Simulation summary

When an In atom (bonded to 5 O at 2.10 to 2.52 Å) in underdense amorphous InGaZnO4 of density 4.75 g/cm³ (defect-free, quenched sample 1) is calculated with r2SCAN with semicore states (remark: such values missed their lab check, which had only other elements; a learned potential made the glass; the sign means little, as η is near 1), the ¹¹⁵In quadrupole coupling C_Q (eQV_zz/h) is -145 MHz.

When the gas-phase dissociative ionization e⁻ + BH2(NMe3) → BH(NMe3) + H⁺ + 2 e⁻ is calculated with PBE0-D3(BJ)//ωB97X-D3(BJ) (remark: not checked against measurements; a ground state's spin is unsure), the thermochemical threshold at 0 K is 17.90 eV.

When P on Si's site in Si2N2O (Cmc21) (charge 0, spin 1/2, about C1 symmetry, nucleus: Si with 1 O at 1.65 Å and 3 N at 1.72 to 1.73 Å, 3.02 Å from the atom with the most spin) is calculated with DFT-HSE06 (remark: this charge is never the stable one; the isotropic part lacks core polarization), the isotropic HFCC of ²⁹Si is 6.13 MHz and the b(²⁹Si) (A∥ = a + 2b) is -0.96 MHz.

When heavily fluorine-doped SnO2 (P42/mnm) with 1.04% oxygen-site substitution (5.7×10²⁰ cm⁻³) (periodic array of neutral dopants, at the undoped r2SCAN lattice, no spin-orbit coupling) is calculated with DFT-r2SCAN (remark: not checked against measurements), the electron Fermi energy referenced to the conduction band edge is 0.892 eV.

We ran DFT-r2SCAN on an In atom (with a share of the trapped electrons; neighbours O at 2.12, 2.16 and 2.32 Å; nearest metal In at 2.82 Å; 2.87 Å from the defect) at interstitial H (charge -1; as a hydroxyl; nearest metals In at 2.4 Å, In at 2.6 Å, In at 2.6 Å, In at 2.9 Å and In at 3.0 Å) in amorphous In-Zn oxide (In:Zn = 5:1) (remark: not checked against measurements; a learned potential made the glass; it may ionize in a larger cell; metals trap two of the electrons, and in HSE06 such forms are almost never as stable as charge +1; includes a lasting rearrangement of the glass; without the cell's charged background, about 0.2 eV higher per unit of positive charge; with the core hole its sign may differ) and found that its In 1s binding energy shift without final-state effects, relative to the In average in the defect-free film is 0.38 eV and its initial-state In 1s core-level binding energy shift relative to the same atom in the defect-free structure is 0.34 eV.

We ran scalar-relativistic MP2 on an isolated pair of neutral He and Au atoms (lowest electronic state found, relative to the separate atoms) (remark: not checked against measurements) and found that its two-body interaction energy at 0.35 Å separation is 715.9 eV, its two-body interaction energy at 0.4 Å separation is 504.5 eV, its two-body interaction energy at 0.45 Å separation is 361.9 eV, its two-body interaction energy at 0.5 Å separation is 263.9 eV, its two-body interaction energy at 0.6 Å separation is 146.7 eV and its two-body interaction energy at 0.7 Å separation is 85.60 eV.

We ran PBE0-D3(BJ)//ωB97X-D3(BJ) on the gas-phase dissociation HNEt2 → NHEt + C2H5 (parent molecule: diethylamine) (remark: not checked against measurements) and found that its BDE(0 K) is 3.31 eV.

When the gas-phase DEA reaction IF5 + e⁻ → IF4⁻ + F is calculated with ωB97M-V//ωB97X-D3(BJ) (remark: not checked against measurements), the thermochemical threshold at 0 K is -1.01 eV.

We ran r2SCAN+rVV10//rev-vdW-DF2 on CH3NH2* → CH3* + NH2* on Al-terminated RuAl(100) (remark: not checked against measurements; the program warned about an electronic state) and found that its reaction energy E_rxn, non-interacting separate adsorbates is -0.77 eV.

When CO/Al3Sc(111) with mixed Al/Sc termination is calculated with detailed balance with unit sticking on optB88-vdW//rev-vdW-DF2 (remark: the same calculation in rev-vdW-DF2 missed its lab check on binding energies; some starts fell apart, so it may be short-lived), the common logarithm of the desorption rate coefficient k_des in s⁻¹ at 200 °C is 3.5, the common logarithm of the desorption rate coefficient k_des in s⁻¹ at 300 °C is 5.5 and the common logarithm of the desorption rate coefficient k_des in s⁻¹ at 400 °C is 6.9.

When In/Ta co-substituted Pca2₁ Hf0.5Zr0.5O2 (In on 3.12% of cation sites, Ta on 3.12% of cation sites) (stress-free, one quasi-random Hf15Zr15InTaO64 cell, uniform polarization reversal with oxygen crossing the cation planes, through Pbcm) is calculated with r2SCAN+rVV10, the anion switching displacement relative to the cations (mean) is 0.694 Å and the average dynamical charge per anion along the switching path is -2.03 e.

When In on Rh's site at the coherent twin boundary on (111) in Rh (Fm-3m) is calculated with DFT-r2SCAN (remark: not checked against measurements), the segregation energy at the site closest to the fault plane (negative = bound) is -0.056 eV and the ΔE_seg (most favorable site near the fault, negative = segregation favored) is -0.057 eV.

We ran DFT-PBEsol on wz-AlN:B,Y with 4.17% B and 4.17% Y as percentages of all cation sites (stress-free, one quasi-random Al44B2Y2N48 cell) (remark: the same calculation in r2SCAN+rVV10 missed its lab check) and found that its piezoelectric coupling coefficient kt^2 is 7.8 %.

We ran r2SCAN on HSE06 geometries on the V_As–H_i center in gallium arsenide GaAs (charge +1, spin 1/2, about Cs symmetry, nucleus: Ga with 4 As at 2.45 to 2.47 Å, 4.09 Å from the atom with the most spin, mean of 2 alike) (remark: this charge is never the stable one) and found that its net unpaired spin inside the atomic Voronoi polyhedron is 0.019 electrons.

We ran DFT-HSE06 on the In_Ge defect in cristobalite-like GeSe2 (I-42d) (with the pure elements as reservoirs) (remark: a lower state may be missing; not checked against measurements) and found that its defect formation energy at mid-gap is -0.34 eV, its preferred defect charge q with the electron chemical potential at mid-gap is -1 e, its formation energy (charge +1, Fermi level at VBM) is 0.36 eV, its formation energy (charge 0, Fermi level at VBM) is 0.59 eV and its formation energy (charge -1, Fermi level at VBM) is 0.89 eV.

When the aqueous cleavage of the Ga-N bond of Ga(OH)2(H2O)-NHGa(OH)2(H2O) (a cluster model of GaN) by oxalic acid (3 further explicit waters, etchant at 1 mol/L, a path on which the metal first binds the new group) is calculated with PBE0-D3(BJ)/SMD//B3LYP-D4 (remark: this method missed its lab check; the change with temperature is unreliable; rough, as its top isn't a saddle; the metal has fewer neighbors than in many solids, so may react far more easily than its film; the metal may hold too few waters; ωB97M-V's barriers on metals are below measured ones; forms with a further bridge, which can be much lower, were left out), the log10 of the Eyring rate constant per bond (s⁻¹) at 80 °C and 1 M etchant is 2.7.

We ran PBE0-D3(BJ)//ωB97X-D3(BJ) on the gas-phase dissociative electron attachment e⁻ + GeMe2Cl2 → GeMe2Cl⁻ + Cl (remark: not checked against measurements) and found that its thermochemical threshold at 0 K is 2.32 eV.

We ran B2GP-PLYP-D3(BJ)//ωB97X-D3(BJ) on the gas-phase dissociative electron attachment e⁻ + Ta(NtBu)(NEtMe)2 → Ta(NEtMe)2⁻ + NtBu (remark: not checked against measurements; a ground state's spin is unsure; spin-contaminated) and found that its thermochemical threshold at 0 K is 6.25 eV.

We ran r2SCAN+rVV10 on one Fe atom on free-standing monolayer 1H-MoS2 with a 21.8° tilt boundary of pentagons and heptagons, with S-S bonds (where it lands) and found that its Bader charge of Fe is 0.74 e, its μ_Fe (Hirshfeld) is 2.66 μB, its total magnetisation is 4 μB, its nearest-neighbor Fe–S distance is 2.20 Å and its nearest-neighbor Fe–Mo distance is 2.62 Å.

We ran optB88-vdW//rev-vdW-DF2 on CH3CH(CH3)NH2 on the Al-terminated (001) surface of θ-phase CuAl2 (remark: the same calculation in rev-vdW-DF2 missed its lab check) and found that its Ead (negative = bound) is -1.22 eV and its ΔEf (vs. CH4(g), NH3(g), H2(g)) is 0.86 eV.

We ran ωB97M-V//r2SCAN+rVV10 on the reaction Sc(acac)* + F* + Hacac(g) → Sc(acac)2* + HF(g) at a top Sc atom (originally bonded to 5 F) on ScF3(100) at its fivefold site (1.62 nm² cell) (remark: not checked against measurements; a state may be metastable; crowded by its periodic images) and found that its ligand uptake energy (negative = exothermic) is 0.26 eV.

When the etch step *GaCl + HCl(g) → *GaCl-Cl + H (on 1 N) (HCl splitting its H-Cl bond) on GaN(0001), with three Cl for every four top Ga atoms (at a site where one N atom starts bonded to Ga at 1.93, Ga at 1.94, Ga at 1.95, Ga at 1.98 Å, 1.05 nm² cell) is calculated with rev-vdW-DF2//r2SCAN+rVV10 (remark: not checked against measurements; the polar slab has an unscreened field), the pre-reaction adsorption energy, negative for a bound state is -0.18 eV and the reaction energy referenced to the separated reactants is 0.97 eV.

We ran rev-vdW-DF2 on TiBr_ad → Ti_ad + Br_ad on TiN (100) (N/Ti termination) and found that its Ti-Br bond length in the transition state (breaking bond) is 3.87 Å, its abs(ν_imag) at the TS, rigid slab is 32 1/cm, its net atomic Bader charges summed over the adsorbate in the transition state is -0.10 e and its ΔZPE‡ (forward) is -0.01 eV.

We ran LAK ΔSCF on r2SCAN geometries on an O atom (of a hydroxyl; neighbours Ga at 1.96 Å (which has 5 O), Zn at 2.21 Å (5 O); H at 0.966 Å; 0.97 Å from the defect) at interstitial H (charge -1; as a hydroxyl; nearest metals Ga at 2.4 Å, Zn at 2.6 Å, In at 2.9 Å, Zn at 3.0 Å and Zn at 3.0 Å) in amorphous oxide with a metal composition of In:Ga:Zn = 1:3:2 (remark: a learned potential made the glass; metals trap two of the electrons, and in HSE06 such forms are almost never as stable as charge +1; includes a lasting rearrangement of the glass; without the cell's charged background, about 0.2 eV higher per unit of positive charge) and found that its oxygen 1s core-level binding energy minus its mean value in the film without defects is 0.60 eV.

We ran RPBE//rev-vdW-DF2 on atomic H adsorbed on Ru(0001) precovered with 1.3 PhEt per nm² (1.59 nm² cell, PhEt: ethylbenzene) (remark: the same calculation in rev-vdW-DF2 missed its lab check on clean surfaces; the clean surface's cell may differ in width) and found that its shift in adsorption energy vs. the clean surface (positive if weaker) is 0.03 eV.

When gaseous GaOCl (name: chlorooxogallium) is calculated with B2GP-PLYP-D3(BJ)//ωB97X-D3(BJ) (remark: not checked against measurements), the IP_vert is 10.48 eV, the adiabatic IP is 10.23 eV, the E(neutral) − E(anion) with both at the neutral equilibrium geometry is 0.74 eV, the adiabatic electron affinity (AEA) is 1.67 eV and the vertical detachment energy of the anion is 2.78 eV.

We ran ωB97M-V/SMD//B3LYP-D4 with 12 explicit outer waters on the aqueous equilibrium [TiF5(H2O)]²⁻ + F⁻ ⇌ [TiF6]³⁻ + H2O (remark: this method missed its lab check; the method's mean absolute error on like measurements is 1.8 log units) and found that its log10 of the complex formation constant at 25 °C is -1.6 and its ΔrG° at 25 °C is 9.0 kJ/mol.

When an isolated pair of neutral Li and Sb atoms (lowest electronic state found, head-on collision, by centre-of-mass energy) is calculated with scalar-relativistic CCSD(T) (remark: not checked against measurements), the minimum internuclear distance at a collision energy of 1 eV is 1.857 Å, the minimum internuclear distance at a collision energy of 3 eV is 1.676 Å, the minimum internuclear distance at a collision energy of 10 eV is 1.336 Å, the minimum internuclear distance at a collision energy of 30 eV is 1.035 Å, the minimum internuclear distance at a collision energy of 100 eV is 0.762 Å and the minimum internuclear distance at a collision energy of 300 eV is 0.534 Å.

We ran r2SCAN ΔSCF on r2SCAN+rVV10 geometries on an F atom (bonded to Si of the surface) of reacted NF3 (split into CH3F2N (with CH3 from the slab, with no bond to the surface) and F (on Si)) on amorphous SiO2 with 4.1 Si-CH3 per nm² (coverage 0.69 per nm²) (remark: its lab check passed, but had no case like this; one small patch, and a learned potential made the glass; other products may be lower) and found that its EB(F 1s) (adsorbate-free surface E_vac = 0, calibrated to one experimental line) is 691.93 eV.

We ran ωB97M-V//ωB97X-D3(BJ) on the gas-phase dissociation MgCp(SH)⁻ → MgCp + SH⁻ (remark: not checked against measurements) and found that its energy change on dissociation at 0 K is 1.64 eV.

When gaseous Si(SiMe3)F3 (name: trifluoro(trimethylsilyl)silane) is calculated with PBE0-D3(BJ)//ωB97X-D3(BJ) (remark: not checked against measurements; the ion is at best metastable; a dipole-bound anion wouldn't show in this basis), the adiabatic electron affinity (AEA) is -0.38 eV.

When N on O's site next to a vacancy of Ga in beta-Ga2O3 (C2/m) (charge +3, spin 1/2, on the Ga site with 4 O at a mean 1.84 Å and the O site with 3 Ga at a mean 1.91 Å, about Cs symmetry, nucleus: Ga with 5 O at 1.89 to 2.04 Å, 3.22 Å from the atom with the most spin) is calculated with r2SCAN on HSE06 geometries (remark: the isotropic part lacks core polarization; in a test radical the isotropic part was over 25% off the all-electron value), the gallium-69 contact hyperfine constant is 12.1 MHz and the b(⁶⁹Ga) (axial hf term, A∥ = a + 2b) is 1.61 MHz.